DFT results

- AlZn2Pd8 (space group C2/m): r2SCAN meta-GGA zz component of the Zn electric-field-gradient tensor in its principal axis system -1.77 ×10²¹ V/m², asymmetry parameter η of the Zn EFG tensor 0.03, absolute value of eQV_zz/h at the zinc nucleus 5.23 MHz, highest-frequency Zn NQR line 1.57 MHz, zz component of the Al electric-field-gradient tensor in its principal axis system -1.08 ×10²¹ V/m², asymmetry parameter η of the Al EFG tensor 0.67
- Y8P3NS3 (space group R-3m): r2SCAN meta-GGA zz component of the S electric-field-gradient tensor in its principal axis system -1.23 ×10²¹ V/m², asymmetry parameter η of the S EFG tensor 0.40, absolute value of eQV_zz/h at the sulfur nucleus 2.06 MHz, highest-frequency S NQR line 1.06 MHz
- RhSbAs (space group P21/c): r2SCAN meta-GGA zz component of the Rh electric-field-gradient tensor in its principal axis system -5.38 ×10²¹ V/m², asymmetry parameter η of the Rh EFG tensor 0.80, zz component of the Sb electric-field-gradient tensor in its principal axis system -11.7 ×10²¹ V/m², asymmetry parameter η of the Sb EFG tensor 0.96, absolute value of eQV_zz/h at the antimony nucleus 154 MHz, highest-frequency Sb NQR line 40.9 MHz
- Cu6RhMg12 (space group Im-3): r2SCAN meta-GGA zz component of the Mg electric-field-gradient tensor in its principal axis system 1.32 ×10²¹ V/m², asymmetry parameter η of the Mg EFG tensor 0.93, absolute value of eQV_zz/h at the magnesium nucleus 6.34 MHz, highest-frequency Mg NQR line 1.70 MHz, zz component of the Rh electric-field-gradient tensor in its principal axis system 0.00 ×10²¹ V/m², zz component of the Cu electric-field-gradient tensor in its principal axis system 1.37 ×10²¹ V/m²
- TlNaRb2F6 (space group C2/m): r2SCAN meta-GGA zz component of the Rb electric-field-gradient tensor in its principal axis system -0.47 ×10²¹ V/m², asymmetry parameter η of the Rb EFG tensor 0.41, absolute value of eQV_zz/h at the rubidium nucleus 1.50 MHz, highest-frequency Rb NQR line 0.773 MHz, zz component of the Na electric-field-gradient tensor in its principal axis system 0.05 ×10²¹ V/m², asymmetry parameter η of the Na EFG tensor 0.30
- Y12Cu5In (space group Immm): r2SCAN meta-GGA zz component of the In electric-field-gradient tensor in its principal axis system 4.04 ×10²¹ V/m², asymmetry parameter η of the In EFG tensor 0.78, absolute value of eQV_zz/h at the indium nucleus 75.4 MHz, highest-frequency In NQR line 11.9 MHz
- RbCsPo5 (space group Cm): r2SCAN+rVV10 zz component of the Cs electric-field-gradient tensor in its principal axis system -3.38 ×10²¹ V/m², asymmetry parameter η of the Cs EFG tensor 0.23, absolute value of eQV_zz/h at the cesium nucleus 0.281 MHz, highest-frequency Cs NQR line 0.060 MHz, zz component of the Rb electric-field-gradient tensor in its principal axis system -1.53 ×10²¹ V/m², asymmetry parameter η of the Rb EFG tensor 0.28
- C10H10F3NO7 (space group P-1): r2SCAN+rVV10 zz component of the N electric-field-gradient tensor in its principal axis system -7.23 ×10²¹ V/m², asymmetry parameter η of the N EFG tensor 0.41, absolute value of eQV_zz/h at the nitrogen nucleus 3.57 MHz, highest-frequency N NQR line 3.04 MHz